Fr4ZnSb2 (space group R-3m, rhombohedral) by PBEsol+SOC (remark: without LO-TO splitting) → highest-frequency Γ mode without LO–TO splitting 274 cm-1
Li2CsCl3 (space group Immm, orthorhombic), with the lattice vectors of Li2TlCl3 by BEEF-vdW (remark: doubtful: the result may have an error that comes from the set-up or the analysis; without LO-TO splitting) → highest-frequency Γ mode without LO–TO splitting 361 cm-1
silicon ditelluride (space group I-42d, tetragonal), uniaxial [001] strain of -0.8% by PBEsol (remark: without LO-TO splitting) → highest-frequency Γ mode without LO–TO splitting 375 cm-1
strontium aluminum tantalate (space group R-3, rhombohedral) by PBEsol (remark: without LO-TO splitting) → highest-frequency Γ mode without LO–TO splitting 856 cm-1
TiTaMo4 (space group Cmmm, orthorhombic) by EAM (force field) (remark: without LO-TO splitting) → highest-frequency Γ mode without LO–TO splitting 283 cm-1
W2TiAl (space group P4_2/mmc, tetragonal) by PET-OMAD-S (machine-learned potential) (remark: without LO-TO splitting) → highest-frequency Γ mode without LO–TO splitting 350 cm-1
Bi2Te3-type indium(III) telluride, uniaxial [0001] strain of +2.4% by HSE06+D3(BJ) (remark: without LO-TO splitting) → highest-frequency Γ mode without LO–TO splitting 162 cm-1
ZnCd4SSe4 (space group Imm2, orthorhombic) by r2SCAN (remark: without LO-TO splitting) → highest-frequency Γ mode without LO–TO splitting 270 cm-1